## NH2 on the Si(100)-(2×1):H surface, one H on every dimer atom, coverage 0.85 per nm², reacted: its N on 2 Si, inserted into a surface bond, and in the surface 1 Si-Si bond opened
RPBE-D3//r²SCAN+rVV10 results
remark: not checked against measurements; electrons probably enter the slab's conduction band, so it's sensitive to the cell and method; other products may be lower
reactive adsorption energy from the gas (negative if exothermic): -1.93 eV

## Pd2In3 [P-3m1]
GGA-PBEsol results
remark: not checked against measurements
aa component of the squared intraband plasma frequency, (ħω_p,aa)²: 36.9 eV²
squared Drude plasma frequency (ħω_p)² along c: 22.7 eV²

## bare Mo(110), C atom (bonded to H and 2 C, and to 3 Mo of the surface) of intact adsorbed Pt(MeCp)Me3, coverage 0.89 per nm²
r²SCAN ΔSCF on r²SCAN+rVV10 geometries results
remark: not checked against measurements; partly dissociated, with a bond stretched by over 18%
core-level C 1s binding-energy shift (relative to C bonded to H, 2 C and Pt in gaseous Pt(MeCp)Me3, 1.41, 1.43 and 2.33 Å from its heavy neighbours, after adding the adsorbate-free surface's work function): -1.19 eV
initial-state part of the C 1s shift (relative to C bonded to H, 2 C and Pt in gaseous Pt(MeCp)Me3, 1.41, 1.43 and 2.33 Å from its heavy neighbours, after adding the adsorbate-free surface's work function): 1.17 eV
final-state (screening) part of the C 1s shift (relative to C bonded to H, 2 C and Pt in gaseous Pt(MeCp)Me3, 1.41, 1.43 and 2.33 Å from its heavy neighbours, after adding the adsorbate-free surface's work function): -2.36 eV

## HfN [Fm-3m], Ni on Hf's site, rich limits set by the pure elements or spontaneous vacancies, ignoring other compounds
optB86b-vdW on r²SCAN geometries results
remark: not checked against measurements
dissolution energy of Ni from bulk Ni (Hf-rich): 2.85 eV
dissolution energy of Ni from bulk Ni (N-rich): 1.19 eV

## RhCp(CO)2 adsorbed on Rh(111) precovered with 3.8 NH per nm², 1.57 nm² cell
optB88-vdW//rev-vdW-DF2 results
remark: the same calculation in rev-vdW-DF2 missed its lab check on clean surfaces; it may split as it lands
weakening of adsorption relative to the clean surface (positive if weaker): 0.27 eV

## gas-phase dissociation W(NtBu)(NMe2)2⁻ → W(NtBu)(NMe2)⁻ + NMe2
ωB97M-V//ωB97X-D3(BJ) results
remark: not checked against measurements; a ground state's spin is unsure
dissociation energy (T = 0 K): 3.17 eV

## isolated neutral Al–Sn atom pair, lowest electronic state found
scalar-relativistic r²SCAN results
highest occupied molecular orbital energy at a separation of 1.2 Å: -5.91 eV
highest occupied molecular orbital energy at a separation of 1.3 Å: -5.74 eV
highest occupied molecular orbital energy at a separation of 1.4 Å: -5.57 eV
highest occupied molecular orbital energy at a separation of 1.5 Å: -5.40 eV
highest occupied molecular orbital energy at a separation of 1.6 Å: -5.22 eV
highest occupied molecular orbital energy at a separation of 1.8 Å: -4.88 eV

## the gas-phase ligand exchange NbI5 + AlH(CH3)2 → NbHI4 + Al(CH3)2I
r²SCAN-D4//ωB97X-D3(BJ) results
remark: not checked against measurements
molar reaction enthalpy ΔrH at T = 298 K: -77.7 kJ mol⁻¹

## wurtzite CoO(0001) with 5.7 bridging OH per nm² (a model of native cobalt oxide), full inhibitor layer of butylphosphonic acid (bound by BuPO3H2 → PC4H10O3* + H*), 1.40 nm² cell, 2.8 molecules per nm²
rev-vdW-DF2//r²SCAN+rVV10 results
remark: r2SCAN+rVV10 missed its lab check on layers' densities and losses; some protons have moved; the layer with a gap isn't in its best packing; this method nearly closes the oxide's gap
reaction energy for re-adsorption of the most weakly bound molecule: -2.33 eV

## Al(N(CH3)2)2* + CuCl* → Al(N(CH3)2)2Cl* + Cu* on the Al-terminated θ-CuAl2(001) surface
harmonic transition-state theory on RPBE//rev-vdW-DF2 results
remark: the barrier may be too low, as DFT didn't follow the whole path
log10 of the forward rate coefficient in s⁻¹ per surface site at 200 °C, for unit coverages of the reactants: 9.1
log10 of the forward rate coefficient in s⁻¹ per surface site at 300 °C, for unit coverages of the reactants: 9.9
log10 of the forward rate coefficient in s⁻¹ per surface site at 400 °C, for unit coverages of the reactants: 10.5

## In-Ga-Zn oxide (amorphous, 2:2:1 metal atomic ratio), O atom (bonded to 1 In, 2 Ga and 1 Zn at 1.86 to 2.57 Å), defect-free, quenched sample 8
r²SCAN with semicore states results
remark: such values missed their lab check; a learned potential made the glass
¹⁷O QCC (C_Q): 3.97 MHz

## the gas-phase dissociative ionization e⁻ + LaI3 → LaI2⁺ + I + 2 e⁻
r²SCAN-D4//ωB97X-D3(BJ) results
remark: not checked against measurements; includes a large, rough spin-orbit shift
reaction threshold energy from thermochemistry at 0 K: 9.78 eV

## Br⁺ fragment ion production via e⁻ + AsClBr2 → AsClBr + Br⁺ + 2e⁻ in the gas phase
r²SCAN-D4//ωB97X-D3(BJ) results
remark: not checked against measurements
reaction threshold energy from thermochemistry at 0 K: 14.42 eV

## boron nitride (BN) [F-43m], P_B, charge +1, 1 unpaired electron
r2SCAN meta-GGA results
on-site IFC of P (softest axis): 32.3 eV/Å²
on-site force constant of P along the intermediate principal axis: 54.7 eV/Å²
on-site force constant of P along the stiffest direction: 54.7 eV/Å²

## initially bare TiN(111), ending in Ti, after replacing 6.5 N per nm² by 3 Cl each, 0.93 nm² cell
rev-vdW-DF2//r²SCAN+rVV10 results
remark: a rebuilt layer, which a real surface needn't reach; its electronic state is in doubt; r2SCAN+rVV10's magnetism here may be an artefact; the slab may be too thin
work function: 5.04 eV
work function shift with respect to the unmodified surface: 0.33 eV

## InGaZnO4 (amorphous, 6.9 surface OH per nm²), F atom (in F5W; bonded to W, and to Ga of the surface) of the adsorbed product of the step O-H* + WF6 → O-WF5* + HF, coverage 0.86 per nm²
HSE06 ΔSCF on r²SCAN+rVV10 geometries results
remark: its lab check passed, but had no case like this; one small patch, and a learned potential made the glass; the surface is metastable, as it has a lower form; the product may have lower forms
EB(F 1s) (adsorbate-free surface E_vac = 0, calibrated to one experimental line): 690.50 eV